Simulation summary

NaMnO4 [P21/c]
functional: r²SCAN
average electron effective mass: 5.50 mₑ

Rb3SmSc2Te6 [C2/m, monoclinic]
functional: r²SCAN+rVV10
average electron effective mass: 0.65 mₑ

C28H30MnN4O8 [P-1, triclinic]
functional: r²SCAN+rVV10
average electron effective mass: 3.60 mₑ

Ag2MgPdF6 [C2/m, monoclinic]
functional: r²SCAN
average electron effective mass: 7.90 mₑ